Task: estimate the r2SCAN ΔSCF result for an O atom (neighbours In at 2.15 Å (which has 5 O), In at 2.16 Å (6 O), In at 2.31 Å (6 O), In at 2.37 Å (5 O); 2.53 Å from the defect) at interstitial H (charge -1; as H on metal; nearest metals In at 1.9 Å, In at 2.0 Å, In at 2.9 Å, In at 3.0 Å and In at 3.2 Å) in glassy In2O3 (remark: not checked against measurements; a learned potential made the glass; usually not the lowest form at this charge; without the cell's charged background, about 0.2 eV higher per unit of positive charge).
Answer: ΔEB(O 1s) with respect to the pristine-film O average -0.58 eV